Computed values

Crystal  System  Theory  Result
reactant complex of the gas-phase reaction Mo(MeCp)(CO)(NO) + Si(NH2)(OSiH3)3 → MoH(NHSi(OSiH3)3)(MeCp)(CO)(NO)  singlet; second reactant: a molecular model of an amino group on oxide; surface modeled: silicon oxynitride  ωB97X-D3(BJ)  H-N distance (bond that the reaction breaks) 1.01 Å; H-N Mayer bond order (bond that the reaction breaks) 0.93; Mo-H distance (bond that the reaction forms) 4.12 Å; Mo-H Mayer bond order (bond that the reaction forms) 0.00; Mo-N distance (bond that the reaction forms) 4.03 Å; Mo-N Mayer bond order (bond that the reaction forms) 0.00
transition state of the gas-phase protolysis Ti(N(CH3)2)4 + CH3CH(CH3)OH → Ti(CH3CH(CH3)O)(N(CH3)2)3 + HN(CH3)2  singlet path  ωB97X-D3(BJ)  H-N distance (forming bond) 1.42 Å; H-N Mayer bond order (forming bond) 0.27
transition state of the gas-phase protolysis Rh(Me-amd)(CO)2 + N2H4 → Rh(NH2NH)(CO)2 + HMe-amd  singlet path; HMe-amd: N,N'-dimethylacetamidine, Me-amd: N,N'-dimethylacetamidinate  ωB97X-D3(BJ)  H-N distance (forming bond) 1.26 Å; H-N Mayer bond order (forming bond) 0.49